Computed values

Calculations on Sc4Ru2CuZn in R-3m, #166 with r2SCAN yield a nearest-neighbour Sc–Cu distance of 2.76 Å, a nearest-neighbour Sc–Ru distance of 2.78 Å and a nearest-neighbour Sc–Zn distance of 2.81 Å.

With r2SCAN+rVV10, we obtain for CsK4AuAs2 in P63/mmc a formation energy of -0.5 eV atom⁻¹.

With r2SCAN, we obtain for LaYIn6 in P-6m2, #187 an average partial charge on lanthanum by Bader partitioning of 1.27 e, an average partial charge on yttrium by Bader partitioning of 1.53 e and an average partial charge on indium by Bader partitioning of -0.47 e.

With r2SCAN, we obtain for YbTcIrSi2 in I-4m2, #119 a mean atomic volume of 17 Å3/atom.

With r2SCAN, we obtain for V4FeGe3 in I4/mcm, #140 a formation energy of -0.4 eV atom⁻¹.

With r2SCAN, we obtain for MgIn4SnS8 in R3m, #160 a theoretical band gap of 0.0 eV.

Calculations on LaMgAu2Ga in I-4m2, #119 with r2SCAN yield a La 5d partial density of states at the Fermi level per eV per La atom of 1.02, a La 4f partial density of states at the Fermi level per eV per La atom of 0.14, an Au 5d partial density of states at the Fermi level per eV per Au atom of 0.091, a Ga 4s partial density of states at the Fermi level per eV per Ga atom of 0.049 and a Ga 4p partial density of states at the Fermi level per eV per Ga atom of 0.87.

With r2SCAN, we obtain for ScMg2Ni in Cmcm, #63 a width of the hyperbolic region of 0.00 eV and a ⟨ε_2^inter⟩ (800–2500 nm) of 35.